formula  space group  theory  remark  top optical phonon [cm-1]
CaV2Se4  C2/m  PET-OMat-S (machine-learned potential)  without LO-TO splitting  293